ordered Zr₀.₂₅Ti₀.₇₅O₂ (space group P2/m), +1.5% biaxial strain in the (100) plane by PET-OMAD-S (machine-learned potential) -> energy relative to the unstrained structure 4.344 meV/atom, mean biaxial stress (tension positive) 4.375 GPa
PbSb2O6-type SrSb2O6 (space group P-31m), +3% biaxial strain in the (0001) plane by CHGNet 0.3.0 (machine-learned potential) -> energy relative to the unstrained structure 15.22 meV/atom, mean biaxial stress (tension positive) 5.193 GPa
high quartz (SiO₂), +0.75% uniaxial strain along [1-100] by PET-OMat-S (machine-learned potential) -> energy relative to the unstrained structure 0.329 meV/atom, uniaxial normal stress (compression negative) 0.987 GPa
Cs₂FeGaS₄ (space group C2), +3% biaxial strain in the (001) plane, other dimensions held by SevenNet-l3i5 (machine-learned potential) -> energy relative to the unstrained structure 4.574 meV/atom, mean biaxial stress (tension positive) 0.695 GPa